Simulation summary

According to Boltzmann equation in r2SCAN, Rb2S3Si [C2/m, #12] (temperature: 60) has a lattice thermal conductivity (κ_xx + κ_yy + κ_zz)/3 at 60 K (r2SCAN, BTE) of 3.26 W/m-K, a lattice contribution to the thermal conductivity along the least conducting axis at 60 K, calculated by solving the BTE with the r²SCAN functional of 2.50 W/m-K, a r2SCAN Boltzmann-transport lattice thermal conductivity anisotropy (highest/lowest direction) at 60 K of 1.71, a ⟨Γ/ω⟩ (phonon BTE, r2SCAN, 60 K) of 0.97 % and a wave-like tunneling fraction of the lattice thermal conductivity at 60 K from the Boltzmann transport equation with r2SCAN of 1.23 %.